ScGaN2 in P-4m2
functional: PBEsol
calculated band gap: 1.91 eV

half-Heusler LuPtSb in No. 216
functional: LDA
remark: without LO-TO splitting
highest zone-center phonon: 152 cm-1

Cd2SSe in P3m1
functional: PET-OMAD-S (machine-learned potential)
formation energy: -0.59 eV/atom

Ga3N2As in No. 156
functional: PBE
volume: 15.6 Å³/atom

HfZrW2N4 in No. 119
functional: PET-MAD-S 1.6 (machine-learned potential)
volume: 10.9 Å³/atom

D022 NbPd3 in No. 139
functional: PBEsol
density: 11.45 g/cm³
mean distance to the nearest neighbour: 2.740 Å
lattice constant a: 3.875 Å
lattice constant c: 7.964 Å
mean distance from the Pd site to its 12 nearest neighbours: 2.765 Å
measured: a = 3.895, c = 7.913 Å (D022)

IrPtNiAl3 in No. 99
functional: PBEsol
elastic constant C33: 230.6 GPa
elastic constant C44: 116.1 GPa
Drude plasma energy (mean over directions): 5.278 eV
Drude plasma energy (in the basal plane): 5.361 eV
Drude plasma energy (along c): 5.107 eV
resistivity times mean free path, ρλ (mean over directions): 12.77 10⁻¹⁶ Ω m²

MgZnSn in No. 216
functional: PBEsol
density of states within about 0.2 eV of the Fermi level: 0.236 states/eV per atom
mean Fermi velocity: 9.061 10⁵ m/s
shear modulus (Hill average): 25.11 GPa
Young's modulus (Hill average): 65.46 GPa
elastic constant C11: 84.00 GPa
elastic constant C12: 41.15 GPa